When C2BiO3 (space group C2/m) (-0.8% biaxial strain in the (100) plane) is calculated with HSE06+D3, the longest distance from Bi to its first shell of neighbours is 2.386 Å and the strain normal to the (100) plane is 0.642 %.
We ran PBEsol on La3LuS6 (space group P3m1) (remark: without LO-TO splitting) and found that its highest zone-center phonon is 293 cm⁻¹.
We ran GW (G0W0 from r2SCAN) on Be2SnSiAs4 (space group I-4) (+1.6% biaxial strain in the (110) plane, other dimensions held) and found that its calculated smallest direct gap is 1.614 eV.
When Ba4As2HBr (space group R-3m) ((0001) in-plane biaxial strain of +3%) is calculated with LDA (remark: doubtful), the mean electronic relative permittivity is 7.056 and the long-wavelength refractive index (mean over directions) is 2.656.
When PdNiAgSn (space group I-4m2) is calculated with SevenNet-0 (machine-learned potential) (remark: doubtful: it relaxed to a cell whose proportions differ from the given one's by over 8%), the bulk modulus is 120 GPa.
When Li3SbS3Te (space group R3m) is calculated with LDA, the volume is 27.5 Å³ per atom.
We ran PET-OMAD-S (machine-learned potential) on MgLaRh4 (space group F-43m) and found that its lowest optical phonon at the zone centre (negative if imaginary) is 27.61 cm⁻¹.
When WC-type molybdenum phosphide (+3% (11-20) biaxial strain, out-of-plane dimension fixed) is calculated with HSE06, the density of states within about 0.2 eV of the Fermi level is 0.308 states/eV per atom, the mean Fermi velocity is 7.493 10⁵ m/s, the energy relative to the unstrained cell is 47.62 meV/atom and the mean in-plane stress, positive in tension is 16.84 GPa.
When Cs2Li4BiSb (space group Pmm2) is calculated with HSE06, the density is 3.968 g/cm³, the mean distance to the nearest neighbour is 3.015 Å, the lattice constant a is 4.847 Å, the lattice constant b is 7.595 Å, the lattice constant c is 7.097 Å and the mean distance from the Bi site to its 6 nearest neighbours is 2.860 Å.
When Ag3TaSSe3 (space group R3m) ((0001) in-plane biaxial strain of -1.5%) is calculated with HSE06+BSE, the binding energy of the lowest direct exciton is 0.614 eV and the energy of the lowest bright exciton is 2.521 eV.
When AlNb2B6 (space group P6/mmm) is calculated with r2SCAN+rVV10, the density of states within about 0.2 eV of the Fermi level is 0.234 states/eV per atom.
We ran HSE06 on ordered Sr0.5Ca0.5Si2 (space group P-3m1) and found that its density of states within about 0.2 eV of the Fermi level is 0.147 states/eV per atom.
We ran r2SCAN on Sn3MgSSe3 (space group R3m) and found that its density of states within about 0.2 eV of the Fermi level is 0.025 states/eV per atom.
We ran r2SCAN+D3(BJ)-ATM on ZnCd4S2Se3 (space group R3m) (remark: doubtful: it includes the strain energy of another functional's geometry) and found that its formation energy is -0.77 eV per atom.
When L10 IrMn (space group P4/mmm) is calculated with mBEEF, the density of states within about 0.4 eV of the Fermi level is 1.068 states/eV per atom and the largest spin moment on one atom is 3.193 μB.
We ran HSE06 on TiC (titanium carbide) (space group P-6m2) (remark: without LO-TO splitting) and found that its highest zone-center phonon is 413 cm⁻¹.
We ran LDA on ZrPbO4 (space group I41/a) and found that its electron effective mass is 0.38 electron masses.
When Ag2Al7 (space group P-31m) is calculated with r2SCAN, the phonon-limited resistivity at 300 K is 6.8 μΩ cm.
When MgWO4 (magnesium tungstate) (space group I41/a) is calculated with r2SCAN (remark: without LO-TO splitting), the highest zone-center phonon is 905 cm⁻¹. In experiments on MgWO4 (wolframite, P2/c), the highest zone-centre phonon is 916.8 cm⁻¹ (highest Raman-active mode (Ag); infrared modes not listed, Raman spectroscopy).
We ran r2SCAN+D3(BJ) on chalcopyrite magnesium germanium phosphide (+0.8% axial strain in the [001] direction) and found that its lowest optical phonon at the zone centre (negative if imaginary) is 112.3 cm⁻¹, its mean electronic relative permittivity is 8.348 and its long-wavelength refractive index (mean over directions) is 2.889.
When AgCd2GaSe4 (space group I-42m) is calculated with r2SCAN, the electron effective mass is 0.10 electron masses.
When KYO2 (space group P63/mmc) is calculated with HSE06, the calculated band gap is 5.71 eV.
When MoPd2Ir (space group Cmcm) is calculated with HSEsol, the bulk modulus is 289 GPa.
We ran HSE06 on Ga4NAs3 (space group Amm2) (same cell size and shape as Al4NAs3) and found that its calculated band gap is 0.00 eV.